First-principles data

1. IrTi$_{2}$ [#140]: r2SCAN meta-GGA (remark: without LO-TO splitting) highest optical phonon frequency at Γ 269 cm⁻¹
2. Mn2CoZn [P4mm], at 2.5 GPa: PET-OMat-S (machine-learned potential) (remark: without LO-TO splitting) highest optical phonon frequency at Γ 253 cm⁻¹
3. SrPbN2 [I-42d]: PET-OMat-S+D3(BJ) (machine-learned potential) (remark: without LO-TO splitting) highest optical phonon frequency at Γ 522 cm⁻¹
4. Ni$_{2}$LaSi$_{2}$ [#139]: HSE06 hybrid DFT (remark: without LO-TO splitting) highest optical phonon frequency at Γ 325 cm⁻¹